tetragonal BiOI [P4/nmm]
functional: HSE06 with spin-orbit coupling
band gap with spin-orbit coupling in HSE06: 1.89 eV
spin splitting at the valence edge in HSE06: 0.000 meV
Rashba coefficient of the valence edge in HSE06: 0.00 eV Å
spin splitting at the conduction edge in HSE06: 0.000 meV
Rashba coefficient of the conduction edge in HSE06: 0.00 eV Å
valley splitting of the valence edge in HSE06: 0.000 meV
observed: band gap 1.77 eV

ordered ZrI0.5Br0.5Cl [#2]
functional: HSE06 with spin-orbit coupling
band gap with spin-orbit coupling in HSE06: 0.70 eV
spin splitting at the valence edge in HSE06: 0.000 meV
Rashba coefficient of the valence edge in HSE06: 0.00 eV Å
spin splitting at the conduction edge in HSE06: 0.000 meV
Rashba coefficient of the conduction edge in HSE06: 0.00 eV Å
valley splitting of the valence edge in HSE06: 0.000 meV